Computed values

r2SCAN gives substitutional Cl at the O site in amorphous InGaZnO4 quenched at 3 K/ps (parent site O, CN = 4: Zn (1.98 Å), In (2.15, 2.17, 2.19 Å)) (remark: a learned potential made the glass; not checked against measurements; one site in one model) a Fermi level, counted upwards from the conduction band minimum, at which the ion takes two electrons and parts into a neutral O vacancy and a distant ion (charge +1) of 0.72 eV.